Computed values

We ran PET-OMat-S (machine-learned potential) on ZrHf5CN5 [Cm, no. 8] (uniaxial [001] strain of -0.8%) and found that its atomic volume is 11.9 A^3/atom. We ran SevenNet-0 (machine-learned potential) on CaCl2 [Fm-3m, no. 225] and found that its bulk modulus B is 38 GPa.